Simulation summary

crystal & space group & system & method & theoretical lowest direct bandgap [eV] & observed \\
\hline
KNaSbNbO6 & F-43m & +3% biaxial strain in the (110) plane & DFT-PBE & 1.770 & - \\
AlSc2N3 & Immm, No. 71 & - & DFT (LDA) & 1.435 & - \\
CuGaW2O8 & C2/c & +2% biaxial strain in the (100) plane & WC & 0.912 & - \\
SnSiSe4 & C2 & - & DFT-PBEsol & 0.951 & - \\
Sr2InPO6 & Fm-3m, No. 225 & - & PBE0 & 3.991 & - \\
Sc2GeSiO7 & Cm, No. 8 & - & DFT-HSE06 & 6.690 & - \\
TlCl & Fm-3m, No. 225 & applied [110]–[001] shear of +2.25% & HSE06@PBE & 3.230 & unstrained TlCl (Pm-3m): smallest direct gap = 3.42 eV \\
Ba3SrTa2O9 & P63/mmc, No. 194 & - & optB88-vdW & 3.927 & - \\